Calculated properties

r²SCAN+rVV10 gives a C atom (bonded to 2 H, C and I) of intact adsorbed EtI on hydroxylated monoclinic ZrO2(-111) surface (4.5 bridging OH/nm²) (coverage 0.75 per nm²) a r(C-H) of 1.09 Å, a r(C-C) of 1.51 Å, a r(C-I) of 2.17 Å and a Δz above the uppermost heavy atom of the adsorbate-free surface of 2.2 Å.